Task: estimate the r2SCAN result for ZrNiBi in F-43m.
Answer: shear modulus of elasticity 45 GPa and tensile modulus 120 GPa

Task: estimate the r2SCAN+U result for NiCdO<sub>3</sub> in R-3, rhombohedral.
Answer: average volume per atom 10.9 Å^3/atom